First-principles data

LiAs3O8 in C2/m, #12 | SevenNet-0 (machine-learned potential) | cell volume per atom 12.8 Å³/atom
MgGa2SnN4 in Pmm2, #25 | HISS | calculated band gap 2.64 eV
KLaSi2O6 in Fm-3m, #225 | BEEF-vdW | heat of formation -2.59 eV atom⁻¹
BaSr2NiO4 in C2/c, at 5 GPa | GGA-PBEsol (remark: without LO-TO splitting) | highest-frequency Γ mode without LO–TO splitting 645 cm^-1